Compound  Case  Functional  Remark  Result
β-Ga2O3(010) slab with a fluorinated surface holding 11.6 F per nm²  reaction Ga(THF)* + 3 F* → Ga vacancy + GaF3(THF)(g) at a top Ga atom (originally bonded to 3 F and 2 O), 1.37 nm² supercell  RPBE//r2SCAN+rVV10  not checked against measurements; the surface is metastable, as it has a lower form  desorption energy of the etch product 1.98 eV
electron-impact fragmentation of SiH(CF3) gas into a rearranged Si(CF3)⁺ cation and the atomic anion H⁻  -  PBE0-D3(BJ)//ωB97X-D3(BJ)  not checked against measurements  thermochemical threshold energy at 0 K 9.30 eV
initially bare Si0.5Ge0.5(100), with buckled dimers (p(2×2)), after adsorbing 1.6 HCl per nm²  reaction HCl(g) → HCl(surface, split or whole), 1.23 nm² supercell  HSE06//r2SCAN+rVV10  r2SCAN+rVV10 missed its lab check on metals; one random arrangement of the alloy  mean reaction energy (from zero up to this coverage) -2.27 eV; mean reaction energy (from 0.8 per nm² up to this coverage) -2.27 eV
Fe-substituted polar orthorhombic Hf0.5Zr0.5O2 with Fe on 18.8% of cation sites and 4.69% of the O sites vacant to compensate it  unstressed, disorder represented by a single Hf13Zr13Fe6O61 quasirandom cell  r2SCAN+rVV10  -  effective coordination number of O 3.3; mean bond length of O 2.104 Å
H-transfer step from adsorbed SiH(CH3)2 to the W(110) surface, SiH(CH3)2* → Si(CH3)2* + H*  -  rev-vdW-DF2  not checked against measurements  reaction energy (each species adsorbed separately) -0.17 eV
HCl-mediated Al–N bond scission in the AlN model cluster Al(OH)2(H2O)-NHAl(OH)2(H2O) in water  3 additional explicit water molecules, 1 M preassociated etchant, incoming ligand binds to the metal first  ωB97M-V/SMD//B3LYP-D4  this method missed its lab check; includes the metal's uptake of water; the metal may hold too few waters; forms with a further bridge, which can be much lower, were left out  Gibbs energy of the reactant complex relative to the separated reactants (25 °C) -37.0 kJ/mol; Gibbs energy of the first transition state relative to the separated reactants (Al-Cl forms, 25 °C) -8.8 kJ/mol; Gibbs energy of the intermediate relative to the separated reactants (with the bond whole and a new group other than water on the metal, 25 °C) -20.0 kJ/mol; Gibbs energy of the second transition state relative to the separated reactants (Al-N breaks, 25 °C) 17.0 kJ/mol; Gibbs energy of the product complex relative to the separated reactants (25 °C) -61.8 kJ/mol
clean TiN(100)  reaction [C6H5S]* + Ru(tmm)(CO)3 → [C6H5S]Ru(tmm)(CO)2* + CO (Ru(tmm)(CO)3 = tricarbonyl(trimethylenemethane)ruthenium) at a full inhibitor layer of benzenethiol (bound by PhSH → C6H5S* + ½ H2; 2.8 per nm²), in-plane cell area 1.78 nm², pressure of the gas 10 Pa  transition-state theory on rev-vdW-DF2//r2SCAN+rVV10  not checked against measurements; a higher saddle may lie on the way; a spectator ligand has slipped on or left its metal; an unconfirmed saddle; its electronic state is in doubt; with estimated vibrations  Arrhenius activation energy of the reaction from the adsorbed state (250 °C) 1.46 eV; log10 of the rate constant of the reaction from the adsorbed state in s⁻¹ (250 °C) -2.8
exchange reaction ZnCl2(g) + AlH3(g) → ZnHCl(g) + AlH2Cl(g)  -  ωB97X-D3(BJ)  -  Zn-Cl distance (reacting bond in the first reactant) 2.08 Å; Zn-Cl Mayer bond order (reacting bond in the first reactant) 1.10; Hirshfeld charge on the Zn in the first reactant 0.56 e; Al-H distance (reacting bond in the second reactant) 1.59 Å; Al-H Mayer bond order (reacting bond in the second reactant) 0.95; Hirshfeld charge on the Al in the second reactant 0.49 e
non-crystalline In–Ga–Zn oxide with [In]:[Ga]:[Zn] = 3:1:2  O atom (bonded to 3 In and 1 Ga at 1.87 to 2.49 Å), pristine structure from quench run 4  LAK on r2SCAN geometries  such values missed their lab check; a learned potential made the glass  quadrupole coupling C_Q of ¹⁷O -3.10 MHz
OH-covered amorphous SiO2 (4.1 nm⁻²)  etch step (*O)3Si(OH) + HCl(g) → (*O)2SiCl(OH) + *OH (HCl breaking the Si-O back bond), site with one Si atom initially bonded to four O atoms (1.59, 1.61, 1.64, 1.65 Å), 1.45 nm² surface cell  transition-state theory on ωB97M-V//r2SCAN+rVV10  r2SCAN+rVV10 missed its lab check on barriers; one patch of a glass that a learned potential made; one site of one small amorphous model; the surface is metastable, as it has a lower form  log10 of the rate of crossing the barrier in s⁻¹ (from the gas at 1 Torr, per free site, 25 °C) -13.0; log10 of the rate of crossing the barrier in s⁻¹ (from the gas at 1 Torr, per free site, 250 °C) -6.5; log10 of the rate of crossing the barrier in s⁻¹ (from the gas at 1 Torr, per free site, 600 °C) -3.0; log10 of the rate constant of crossing the barrier in s⁻¹ (from the adsorbed state, 25 °C) -9.2; log10 of the rate constant of crossing the barrier in s⁻¹ (from the adsorbed state, 250 °C) 0.0; log10 of the rate constant of crossing the barrier in s⁻¹ (from the adsorbed state, 600 °C) 4.8
La(ads) on the ThSi2-type LaSi2(101) surface (Si termination)  ideal bulk-truncated surface  PBEsol  the same calculation in r2SCAN missed its lab check on pure metals' adatoms; its lowest form is Si vacancy plus Si adatom plus La adatom; a lower path may exist; a lower form of the defect may exist; another, rearranged cut of this plane is lower; this ideal face wouldn't be stable in equilibrium  migration barrier counted from the lowest metastable state on its path (across [010]) 1.77 eV; saddle-point energy relative to the unreconstructed defect (across [010]) 1.53 eV
gas-phase dissociation HfMeCl3 → HfCl3 + CH3  -  PBE0-D3(BJ)//ωB97X-D3(BJ)  not checked against measurements  bond dissociation energy at 0 K 3.31 eV
amorphous InGaZnO4 of low density (5.53 g/cm³)  Zn atom (bonded to 4 O; 2.83 Å from the defect) at an O vacancy (charge +2; the missing O was bonded to 1 In, 1 Ga and 2 Zn; nearest metals Ga at 2.4 Å, In at 2.5 Å, Zn at 2.5 Å, Zn at 2.8 Å and Ga at 3.2 Å)  LAK on r2SCAN geometries  such values missed their lab check; a learned potential made the glass  quadrupole coupling C_Q of ⁶⁷Zn -26.3 MHz
reaction [GeF2(OH)4]²⁻ + HF ⇌ [GeF3(OH)3]²⁻ + H2O in aqueous solution  -  ωB97M-V/SMD//B3LYP-D4 with no outer waters  not checked against measurements, and ωB97M-V/SMD's mean absolute error on binding constants is 8.1 log units  log10 of the equilibrium constant at 25 °C 10.6; standard Gibbs energy of reaction at 25 °C -60.4 kJ/mol
RuF2(OH)⁻ formation by gas-phase elimination of atomic F from RuF3(OH)⁻  -  ωB97M-V//ωB97X-D3(BJ)  not checked against measurements; a ground state's spin is unsure  dissociation energy at 0 K 5.03 eV
(Ge, Ti) co-doped monoclinic Hf0.5Zr0.5O2 (P21/c) with 3.12% Ge and 3.12% Ti on the cation sites  unstressed, disorder represented by a single Hf15Zr15GeTiO64 quasirandom cell  r2SCAN+rVV10  -  mean static permittivity (at fixed strain) 19.3; lowest principal static permittivity (at fixed strain) 15.8; middle principal static permittivity (at fixed strain) 19.8; highest principal static permittivity (at fixed strain) 22.2
the first transition state in the aqueous cleavage of the Si-Si bond of Si(SiH3)(OH)2-SiH3 (a cluster model of silicon) by HF2⁻ with NH4⁺  3 further explicit waters, etchant at 1 mol/L, its parts already together, associative path; at this point: Si-F forms  B3LYP-D4/C-PCM  -  Si-Si distance (bond to the leaving group) 2.350 Å; magnitude of the imaginary frequency 62 cm-1; Si-F distance (forming bond) 2.627 Å; angle between the forming bond and the bond to the leaving group 78 degrees
(110) surface of silicon with every outermost atom terminated by a single hydrogen atom  etch step H2O2(g) → H2O (near the surface, with no covalent bond to it) + O (on the site's own Si and its neighbour Si), with the surface's Si-Si parted (the first reaction of H2O2 near the Si-Si back bond of (*Si)(*SiH)2Si(OH)), cell area 1.25 nm²  rev-vdW-DF2//r2SCAN+rVV10  r2SCAN+rVV10 missed its lab check on barriers; another bond may react more easily  activation barrier (from the adsorbed state) 0.56 eV; transition-state energy (relative to the separated reactants) 0.18 eV; reverse barrier 5.11 eV
gaseous SnCpMe3⁺  doublet, cation of: (cyclopentadienyl)trimethyltin  ωB97X-D3(BJ)  -  zero-point energy 5.217 eV
gas-phase DEA reaction FeO(OH)2 + e⁻ → Fe(OH)2⁻ + O  -  B2GP-PLYP-D3(BJ)//ωB97X-D3(BJ)  not checked against measurements; spin-contaminated  thermochemical threshold energy at 0 K 0.97 eV
anatase TiO2 with 1 Zr for Ti in 8 formula units  (001) film at 0% biaxial strain, space group P-42m  r2SCAN+rVV10  not checked against measurements  strain energy relative to the stress-free cell 0.0 meV per formula unit; mean in-plane stress (positive if tensile) 0.0 GPa
substitutional chlorine impurity (Cl_O) in an amorphous oxide of Ga and Zn in the atomic ratio 1:5  site: O, original coordination: 4 Zn (1.96, 2.00, 2.02, 2.03 Å)  HSE06  a learned potential made the glass; not checked against measurements; one site in one model; the ion has left its site, so it's more like an interstitial near a neutral vacancy  transition level below conduction band (+1/-1) -1.00 eV
reaction Al(C2H5)(hfac)* → Al(hfac)* + C2H5* on Al-terminated θ-CuAl2(001)  hfac: hexafluoroacetylacetonate  harmonic transition-state theory on RPBE//rev-vdW-DF2  -  log10 of the forward rate constant in s⁻¹ (200 °C) 1.3; log10 of the forward rate constant in s⁻¹ (300 °C) 3.3; log10 of the forward rate constant in s⁻¹ (400 °C) 4.7; log10 of the backward rate constant in s⁻¹ (300 °C, per site at unit coverages) 11.1
an isolated pair of neutral Ar and Mn atoms  lowest electronic state found, head-on collision, by centre-of-mass energy  scalar-relativistic Hartree-Fock  not checked against measurements  distance of closest approach (at 1000 eV) 0.4815 Å; distance of closest approach (at 3000 eV) 0.3215 Å
corundum (alumina)  (Mg_Al + H_i) complex, charge 0, C1 symmetry, local vibrational mode: the 2nd highest of 3, a bend or wag of H across its bond to O  r2SCAN  -  share of the mode's kinetic energy (on the defect's H) 0.96; angle of the motion from the c axis (for the defect's H) 59 degrees
SiH3(NEt2) adsorbed on bare Co(0001)  molecular adsorbate, areal density 1.19 nm⁻²  r2SCAN+rVV10  this method missed its lab check; partly dissociated, with a bond stretched by over 18%; at best metastable, as a reacted form is lower in r2SCAN+rVV10  adsorption energy (negative if bound) -2.50 eV
In-Zn-O in the amorphous phase (In:Zn at. ratio 2:1)  O atom (neighbours Zn at 2.00 Å (which has 4 O), In at 2.08 Å (4 O), In at 2.17 Å (5 O), In at 2.31 Å (6 O); 2.79 Å from the defect) at an O vacancy (charge +1; the missing O was bonded to 3 In; nearest metals In at 1.9 Å, In at 2.1 Å, In at 2.2 Å, Zn at 3.5 Å and Zn at 3.6 Å)  r2SCAN  not checked against measurements; a learned potential made the glass; the structure isn't a minimum in HSE06; it may ionize in a larger cell; this form is never the stable one in HSE06  isotropic ¹⁷O hyperfine coupling -50.5 MHz; principal ¹⁷O hyperfine value (smallest in size) -41.5 MHz; principal ¹⁷O hyperfine value (middle in size) -41.7 MHz; principal ¹⁷O hyperfine value (largest in size) -68.3 MHz
amorphous In-Ga-Zn oxide (In:Ga:Zn = 4:2:3)  O atom (bonded to 1 In, 1 Ga and 2 Zn; 3.29 Å from the defect) at an O vacancy (charge 0; the missing O was bonded to 3 In and 1 Zn; nearest metals Zn at 1.8 Å, In at 2.1 Å, In at 2.6 Å, In at 2.7 Å and Ga at 3.1 Å)  HSE06 on r2SCAN geometries  such values missed their lab check; a learned potential made the glass  quadrupole coupling C_Q of ¹⁷O -4.06 MHz
reaction dmbd* + O* → CH3C(CH)C(CH2)CH3* + OH* on Ru(10-11)  dmbd: 2,3-dimethylbutadiene  r2SCAN+rVV10//rev-vdW-DF2  not checked against measurements  reaction energy (each species adsorbed separately) 0.05 eV
Sb-substituted polar orthorhombic ZrO2 with Sb on 18.8% of cation sites and 4.69% of the O sites vacant to compensate it  unstressed, disorder represented by a single Zr26Sb6O61 quasirandom cell  HSE06  -  mean static permittivity (at fixed strain) 27.4; static permittivity along the long axis a (at fixed strain) 24.1; static permittivity along b (at fixed strain) 28.7; static permittivity along the polar axis c (at fixed strain) 29.6
gaseous InMeF⁺  singlet, cation of: fluoro(methyl)indium  ωB97X-D3(BJ)  -  Hirshfeld charge on the In atom 1.11 e; Hirshfeld charge on the methyl ligand 0.14 e; Hirshfeld charge on the F atom -0.26 e
the gas-phase addition MoO2I2 + HCl → MoO(OH)ClI2  -  PW6B95-D3(BJ)//ωB97X-D3(BJ)  not checked against measurements  reaction enthalpy at 298 K -1.9 kJ/mol